First-principles data

Formula & Symmetry & Functional & Result \\
\hline
ZrTiCr4 & P-3m1 & r²SCAN & average Zr Bader charge 1.23 e; average Ti Bader charge 1.25 e; average Cr Bader charge -0.62 e \\
cubic BaLaPd$_4$ & F-43m & r²SCAN & number of electrons in occupied 4d states per Pd atom 9.4; centroid of the occupied Pd 4d PDOS (E$_F$ = 0) -3.02 eV \\
triclinic Cu$_2$MnPaO$_6$ & P1 & r2SCAN+U & net spin moment 0.00 Bohr magnetons per atom \\
tetragonal LaMg$_4$In$_2$ & P4$_2$/mnm & r²SCAN & λ at the reflectance dip 400 nm; reflectance R(λ$_{dip}$) 57 % \\